{"formula": "hexagonal Nb4AuSiC2", "sg": "P-6m2", "xc": "r2SCAN meta-GGA", "volume [Å³/atom]": 14.5}
{"formula": "tetragonal Gd4Cu2O", "sg": "I4/mmm", "xc": "r2SCAN meta-GGA", "volume [Å³/atom]": 22.2}
{"formula": "triclinic CsVSeS2", "sg": "P-1", "xc": "r2SCAN+rVV10", "volume [Å³/atom]": 27.8}
{"formula": "rhombohedral Tl4Y3BiS8", "sg": "R-3m", "xc": "r2SCAN+rVV10", "volume [Å³/atom]": 26.0}
{"formula": "orthorhombic Ta2CrFe", "sg": "Cmcm", "xc": "r2SCAN meta-GGA", "volume [Å³/atom]": 14.8}
{"formula": "monoclinic YFe3Al9", "sg": "C2/m", "xc": "r2SCAN meta-GGA", "volume [Å³/atom]": 15.1}
{"formula": "tetragonal Pd5AlSi", "sg": "P4/mmm", "xc": "r2SCAN meta-GGA", "volume [Å³/atom]": 14.8}
{"formula": "Th7Te12", "sg": "P-6", "xc": "r2SCAN+rVV10", "volume [Å³/atom]": 31.1}